We ran PBEsol at r²SCAN's lattice on Al replacing La in A-type La2O3 (charge 0, C3 but nearly C3v symmetry) and found that its mean distance from Al to 4 O neighbours (for the defect's Al) is 1.811 Å.